Computed values

Task: estimate the transition-state theory on optB88-vdW//r²SCAN+rVV10 result for tetrakis(dimethylamido)hafnium adsorbed on a full inhibitor layer of benzotriazole (bound by benzotriazole + OH* → C6H4N3* + H2O; 4.2 per nm²), less one molecule per cell, on amorphous HfO2 with 6.7 OH per nm² (1.19 nm² cell) (remark: not checked against measurements; one patch of a glass that a learned potential made; with estimated vibrations).
Answer: Arrhenius activation energy of molecular desorption (250 °C) 0.93 eV, log10 of the rate constant of molecular desorption in s⁻¹ (150 °C) 8.0, log10 of the rate constant of molecular desorption in s⁻¹ (250 °C) 10.1 and log10 of the rate constant of molecular desorption in s⁻¹ (350 °C) 11.5

Q: What does transition-state theory on optB88-vdW//r²SCAN+rVV10 give for the reaction Ru(EtCp)2 → C14H17Ru* + H* (by C-H scission, on the surface's metal atoms; Ru(EtCp)2 = bis(ethylcyclopentadienyl)ruthenium) at a full inhibitor layer of octylphosphonic acid (bound by OctPO3H2 → PC8H18O3* + ½ H2; 5.0 per nm²), less one molecule per cell, on bare TiN(100) (1.78 nm² cell, gas at 10 Pa) (remark: not checked against measurements; a lower path may exist; from a constrained structure, not a true saddle; its electronic state is in doubt; the final products' energy is unknown; with estimated vibrations)?
A: The log10 of the net rate per site in s⁻¹, ignoring competing reactions (150 °C) is -32.9, the log10 of the net rate per site in s⁻¹, ignoring competing reactions (250 °C) is -26.8 and the log10 of the net rate per site in s⁻¹, ignoring competing reactions (350 °C) is -22.6.

Task: estimate the transition-state theory on optB88-vdW//r²SCAN+rVV10 result for the reaction Mo(CO)6 → Mo(CO)5* + CO at a full inhibitor layer of (dimethylamino)dimethyl(octyl)silane (bound by SiMe2(nOct)(NMe2) + H* → SiC10H23* + C2H7N; 2.8 per nm²), less one molecule per cell, on amorphous SiO2 with 4.1×10¹⁴ OH/cm² (in-plane cell area 1.45 nm², pressure of the gas 10 Pa) (remark: not checked against measurements; one patch of a glass that a learned potential made; the reference layer relaxed to a lower form; the slab has a lower form; with estimated vibrations).
Answer: Arrhenius activation energy of the reaction from the adsorbed state (250 °C) 1.52 eV, log10 of the rate constant of the reaction from the adsorbed state in s⁻¹ (250 °C) -2.8, log10 of the reverse rate constant in s⁻¹ (250 °C) 5.4, Arrhenius activation energy of desorption of the gaseous product (250 °C) 0.14 eV, log10 of the rate constant of desorption of the gaseous product in s⁻¹ (250 °C) 12.1 and log10 of the reaction probability per collision (250 °C) -13.1

Task: estimate the transition-state theory on rev-vdW-DF2//r²SCAN+rVV10 result for tris(methylcyclopentadienyl)yttrium adsorbed on a full inhibitor layer of aniline (bound by aniline → C6H6N* + ½ H2; 2.7 per nm²), less one molecule per cell, on clean (110) facet of W (surface cell area 1.48 nm²) (remark: not checked against measurements; with estimated vibrations).
Answer: Arrhenius activation energy of molecular desorption (250 °C) 1.50 eV, log10 of the rate constant of molecular desorption in s⁻¹ (150 °C) 2.0, log10 of the rate constant of molecular desorption in s⁻¹ (250 °C) 5.4 and log10 of the rate constant of molecular desorption in s⁻¹ (350 °C) 7.7